Simulation summary

Formula & Space group & Case & Theory & Remark & Result \\
\hline
2H-MoSe2 (P63/mmc) with a substitutional Ta_Mo density of 6.7×10²⁰ cm⁻³ (4.17% of the Mo sublattice) & - & ordered uncharged dopants in a bulk layered crystal, r2SCAN+rVV10-optimized lattice of the undoped material, spin-orbit effects ignored & TASK on r2SCAN+rVV10 geometries & the same calculation in HSE06 missed its lab check & theoretical change in the band gap on doping (between the host-like band edges) -0.040 eV \\
GaMe3 adsorbed on bare hexagonal La2O3(0001) & - & coverage 0.83 × 10¹⁴ cm⁻², molecular state & ωB97M-V//r2SCAN+rVV10 & not checked against measurements & adsorption energy (negative if bound) -1.85 eV \\
isolated Ag adatom on Ti(0001) & - & - & r2SCAN+rVV10 & this method missed its lab check on metal adatoms & adsorption energy from the free atom (negative if bound) -3.019 eV \\
gas-phase dissociative electron attachment e⁻ + AlMe2(vinyl) → AlMe2⁻ + C2H3 & - & - & PBE0-D3(BJ)//ωB97X-D3(BJ) & not checked against measurements & thermochemical threshold energy at 0 K 2.97 eV \\
clean (110) facet of W & - & MoCl5 adsorbed on a full inhibitor layer of bis(dimethylamino)dimethylsilane (bound by SiMe2(NMe2)2 → SiC4H12N* + C2H6N*; 1.3 per nm²), less one molecule per cell,, supercell area of 1.48 nm² & rev-vdW-DF2//r2SCAN+rVV10 & not checked against measurements & molecular adsorption energy (negative if bound) -6.08 eV \\
Al1 Ca1 Pt1 & Pnma, orthorhombic & crystal structure from r2SCAN, cell edges b, a, c in order of increasing length & PBEsol + Boltzmann transport with a constant relaxation time & the same calculation in r2SCAN missed its lab check on Hall coefficients for a constant mean free path; the mean Hall coefficient's sign depends on the scattering that is assumed; so anisotropic that a polycrystal's value can lie far from the mean & ordinary weak-field Hall coefficient at 295 K (negative if electron-like) (field along a) 3.94 ×10⁻¹⁰ m³/C; ordinary weak-field Hall coefficient at 295 K (negative if electron-like) (field along b) 0.096 ×10⁻¹⁰ m³/C; ordinary weak-field Hall coefficient at 295 K (negative if electron-like) (field along c) 2.78 ×10⁻¹⁰ m³/C; ordinary weak-field Hall coefficient at 295 K (negative if electron-like) (averaged over directions) 2.27 ×10⁻¹⁰ m³/C \\
CH3CH2CHC adsorbed on θ-CuAl2(001) with Al termination & - & - & r2SCAN+rVV10//rev-vdW-DF2 & the same calculation in rev-vdW-DF2 missed its lab check & formation energy (against CH4(g) and H2(g)) 3.68 eV \\
the gas-phase dissociation InCl3(NH3) → InCl2(NH3) + Cl & - & - & PBE0-D3(BJ)//ωB97X-D3(BJ) & not checked against measurements & bond dissociation energy at 0 K 3.94 eV \\
Ni(acac)2 adsorbed on Si-terminated NiSi2(111) & - & acac: acetylacetonate & detailed balance with unit sticking on optB88-vdW//rev-vdW-DF2 & the same calculation in rev-vdW-DF2 missed its lab check on binding energies & log10 of the desorption rate constant in s⁻¹ (200 °C) -2.2; log10 of the desorption rate constant in s⁻¹ (300 °C) 1.4; log10 of the desorption rate constant in s⁻¹ (400 °C) 3.9 \\
clean Ag(111) single-crystal surface & - & ordered monolayer of the carboxylic acid C13H26O2 (R-COOH → RCOO* + ½ H2, R = dodecyl), 5.56 molecules per square nanometre, with 2 in the computational cell & rev-vdW-DF2 & this kind of calculation missed its lab check; such changes were mostly too negative & change in work function on coating -0.34 eV \\
CaIrSi3 & I4mm & r2SCAN structure & LAK + Boltzmann transport with a constant relaxation time & the same calculation in r2SCAN missed its lab check on Hall coefficients for a constant mean free path & ordinary weak-field Hall coefficient at 295 K (negative if electron-like) (field along a) 2.99 ×10⁻¹⁰ m³/C; ordinary weak-field Hall coefficient at 295 K (negative if electron-like) (field along c) -0.663 ×10⁻¹⁰ m³/C; ordinary weak-field Hall coefficient at 295 K (negative if electron-like) (averaged over directions) 1.77 ×10⁻¹⁰ m³/C \\
Ti3SiC2 & P63/mmc & W migration by the interstitial mechanism & PBEsol on r2SCAN geometries & not checked against measurements & migration barrier (within the (001) plane) 0.53 eV; solution energy at the highest saddle (against bulk W) 3.35 eV \\